First-principles data

- tetragonal Ga$_{4}$Sc$_{3}$HfSb$_{4}$ (I4mm): r2SCAN frequency of the lowest Γ-point optical mode (negative values denote imaginary frequencies) 25.13 cm⁻¹
- rhombohedral In$_{4}$Sr$_{3}$O$_{9}$ (R3): r2SCAN (remark: doubtful) direction-averaged hole mass m$_{h}$ (harmonic mean) 1.914 m0